With r²SCAN-L, we obtain for MgAg₁₂Sn₃ (space group P4/mmm) a D(E) averaged from about 0.4 eV below to about 0.4 eV above E_F of 0.313 states/eV per atom.
With r2SCAN meta-GGA, we obtain for TaReS₄ (space group P1̄) a D(E) averaged from about 0.4 eV below to about 0.4 eV above E_F of 0.285 states/eV per atom.
With DFT (PBEsol), we obtain for Ca₆CuPdGa₆Sn₄ (space group P6̄2m) a D(E) averaged from about 0.4 eV below to about 0.4 eV above E_F of 0.319 states/eV per atom.
Calculations on a (010)-oriented surface of Sc₃NO₃ (space group P2₁/m) (7.8 Å slab) with HSE06 hybrid DFT yield an E_vac − E_VBM of 5.12 eV.
Calculations on a (010)-oriented surface of Cs₅H₄Br (space group C2/m) (9.1 Å slab) with DFT (PBEsol) yield an E_vac − E_VBM of 3.20 eV.
Calculations on ScGaO₃ (space group P6₃cm) with DFT (PBEsol) yield an average volume per atom of 10.9 Å^3/atom.
With r2SCAN meta-GGA, we obtain for a (010)-oriented surface of Ta₅Pt (space group Cmmm) (13.5 Å slab) a D(E) averaged from about 0.2 eV below to about 0.2 eV above E_F of 0.973 states/eV per atom.
With rev-vdW-DF2, we obtain for the neutral point defect V_{Se} (next to 3 Bi) in Ba₂Bi₂Se₅ (space group P3̄m1) (36-atom supercell, referenced to the pure elements) (remark: doubtful: it includes the strain energy of another functional's geometry) a defect formation energy of 2.03 eV.